h-ZrRuAs | isotropic Eliashberg theory in PBEsol | superconducting temperature by isotropic Eliashberg theory: 14.5 K; vs lab value: superconducting temperature = 8 K (Fe2P type)